Calculated properties

gaseous [AlH3]2, name: aluminium trihydride dimer by ωB97X-D3(BJ) => Al–Al interatomic distance 2.583 Å, distance between the closest pair of aluminum and hydrogen atoms 1.574 Å